monoclinic Ga$_{5}$AlN$_{6}$ in Cm, monoclinic / DFT-PBEsol / energy of formation -0.77 eV/atom
trigonal ScInN$_{2}$ in P$\bar{3}$m1, trigonal / PET-OMat-S+D3(BJ) (machine-learned potential) / energy of formation -0.99 eV/atom
orthorhombic Mo$_{3}$WS$_{8}$ in Imm2, orthorhombic / PBE+D3(BJ) / energy of formation -0.99 eV/atom
monoclinic GaAl$_{5}$P$_{5}$As in Cm, monoclinic / DFT-PBE / energy of formation -0.57 eV/atom
tetragonal ZrGeO$_{4}$ in P4/mmm, tetragonal / DFT-PBE (remark: doubtful: it includes the strain energy of another functional's geometry) / energy of formation -2.07 eV/atom
wurtzite SiC, starting prototype: wurtzite / DFT-PBEsol / energy of formation -0.27 eV/atom; vs experiment: SiC (cubic, beta, F-43m): formation enthalpy = -65.3 kJ/mol (298.15 K)
CoAuTl2Al2 in R-3m / MACE-MPA-0 (machine-learned potential) / energy of formation -0.03 eV/atom
trigonal TaMoN$_{2}$ in P$\bar{3}$m1, trigonal / DFT-PBE (remark: doubtful: it includes the strain energy of another functional's geometry) / energy of formation -0.65 eV/atom